First-principles data

PET-OMat-S (machine-learned potential) predicts that Al3BN6Y2 (space group No. 146) has a bulk modulus B_0 of 129 GPa.